DFT-r2SCAN gives Ga4SnO8 (C2/m) a volume of 11.6 Å³ per atom. DFT-r2SCAN gives Ba6RhPt2 (Pnnm, orthorhombic) a bulk modulus of 21 GPa. r2SCAN+rVV10 predicts that Ca3SbBO3 (P63/mmc) has a formation energy of -2.63 eV per atom. DFT-r2SCAN gives Mg4TeSe3 (P-43m) a magnetic moment of 0.00 μB per atom.